TASK gives MAX-phase GaTi₂N a near-Fermi-level density of states (DOS, window half-width ≈ 0.2 eV) of 0.369 states/eV per atom. HISS+SOC gives Ir4AgCu (Amm2) a near-Fermi-level density of states (DOS, window half-width ≈ 0.2 eV) of 0.563 states/eV per atom. HSE06 gives Cu₃IrTa₄ (No. 47) (uniaxially strained by +2.25% along [010]) a near-Fermi-level density of states (DOS, window half-width ≈ 0.2 eV) of 0.616 states/eV per atom, an elastic strain energy of 2.090 meV per atom and a tension-positive uniaxial stress of 2.094 GPa. optPBE-vdW gives MgRuCuZn (Pmmm) a near-Fermi-level density of states (DOS, window half-width ≈ 0.2 eV) of 0.436 states/eV per atom and an average vF of 4.219 10⁵ m/s. PBEsol predicts that WCoNi2Ge2 (P4mm) (on the lattice of WPdNi2Ge2) has a near-Fermi-level density of states (DOS, window half-width ≈ 0.2 eV) of 1.188 states/eV per atom, a spin polarization near EF of -36.99 % and a largest on-site spin moment of 1.115 μ_B. optB86b-vdW+U+SOC predicts that GdCoGe3 (I4mm) (on the lattice of LaCoGe3) has a near-Fermi-level density of states (DOS, window half-width ≈ 0.2 eV) of 0.342 states/eV per atom, a largest on-site spin moment of 6.859 μ_B and a maximum on-site orbital magnetic moment (absolute value) of 0.004 μ_B. PBEsol gives CaLaPd2As2 (P-3m1) a near-Fermi-level density of states (DOS, window half-width ≈ 0.2 eV) of 0.325 states/eV per atom. PBEsol gives ZnCrO₂ (No. 166) (with the lattice vectors of MoZnO₂) a near-Fermi-level density of states (DOS, window half-width ≈ 0.2 eV) of 0.575 states/eV per atom, an average vF of 2.316 10⁵ m/s, a spin polarization near EF of 81.49 % and a largest on-site spin moment of 2.290 μ_B. r²SCAN gives Sc₂SbTe (No. 166) a near-Fermi-level density of states (DOS, window half-width ≈ 0.2 eV) of 0.521 states/eV per atom, an average vF of 4.850 10⁵ m/s, an arithmetic mean of the Voigt and Reuss shear moduli of 39.92 GPa, a Young's modulus (Voigt–Reuss–Hill average) of 99.84 GPa, an elastic stiffness constant C11 of 117.6 GPa and an elastic stiffness constant C12 of 36.09 GPa. r2SCAN+rVV10+SOC gives PbSnMo₆ (No. 123) a near-Fermi-level density of states (DOS, window half-width ≈ 0.2 eV) of 0.893 states/eV per atom. r²SCAN predicts that MgMnAu4Zn2 (P4/mmm) has a near-Fermi-level density of states (DOS, window half-width ≈ 0.2 eV) of 0.287 states/eV per atom, a spin polarization near EF of -9.77 % and a largest on-site spin moment of 4.172 μ_B. r²SCAN predicts that CuGe2SeTe2 (Imm2) has a near-Fermi-level density of states (DOS, window half-width ≈ 0.2 eV) of 0.445 states/eV per atom. Experiment gives unstrained CoFe (CuZn type, Pm-3m) an ordered moment of 3 μB (for Fe, ordered state). HSE06 gives B2 CoFe (Pm-3m) (+1.6% uniaxial strain along [001]) a near-Fermi-level density of states (DOS, window half-width ≈ 0.2 eV) of 0.160 states/eV per atom, a spin polarization near EF of 45.11 % and a largest on-site spin moment of 3.292 μ_B. MS-B86bl predicts that W5Mn3 (I4/mmm) has a near-Fermi-level density of states (DOS, window half-width ≈ 0.2 eV) of 0.941 states/eV per atom, a spin polarization near EF of -4.00 % and a largest on-site spin moment of 1.473 μ_B. r2SCAN+rVV10 predicts that Cu₃NiPt₂ (No. 12) has a near-Fermi-level density of states (DOS, window half-width ≈ 0.2 eV) of 0.552 states/eV per atom. LDA predicts that Sn₄CuNi₂Co (No. 156) (strained +1.12% in shear between [0001] and [11-20]) has a near-Fermi-level density of states (DOS, window half-width ≈ 0.2 eV) of 0.575 states/eV per atom, an elastic strain energy of 0.586 meV per atom and a shear stress of 1.021 GPa. mBEEF gives Ga₂MoW₂ (No. 127) (with the lattice vectors of Ta₂MoGa₂) a near-Fermi-level density of states (DOS, window half-width ≈ 0.2 eV) of 0.680 states/eV per atom. PBEsol gives SnIn₂Au₅ (No. 139) (remark: doubtful) a near-Fermi-level density of states (DOS, window half-width ≈ 0.2 eV) of 0.279 states/eV per atom. LDA (VWN) predicts that AsSb₂Te₄ (No. 166) has a near-Fermi-level density of states (DOS, window half-width ≈ 0.2 eV) of 0.567 states/eV per atom. PBEsol gives CuMo₂Al₃ (No. 123) ((001) in-plane biaxial strain of +2%, no out-of-plane cell relaxation) a near-Fermi-level density of states (DOS, window half-width ≈ 0.2 eV) of 0.564 states/eV per atom, an elastic strain energy of 11.00 meV per atom and a half-trace of the in-plane stress tensor (compression negative) of 5.801 GPa. BEEF-vdW predicts that Ge₅Si₄C (No. 44) (under 5 GPa pressure) has a near-Fermi-level density of states (DOS, window half-width ≈ 0.2 eV) of 0.047 states/eV per atom. SCAN gives TiHf₂Mg₂ (No. 139) a near-Fermi-level density of states (DOS, window half-width ≈ 0.2 eV) of 0.697 states/eV per atom. LAK gives NbTa₂N₃ (No. 174) (biaxially strained by +1.5% in the (0001) plane) a near-Fermi-level density of states (DOS, window half-width ≈ 0.2 eV) of 0.090 states/eV per atom. BEEF-vdW gives Zr2HgAl (Amm2) a near-Fermi-level density of states (DOS, window half-width ≈ 0.2 eV) of 0.987 states/eV per atom, an average vF of 3.065 10⁵ m/s and a total-energy difference E − E_P4/mmm of 83.17 meV per atom.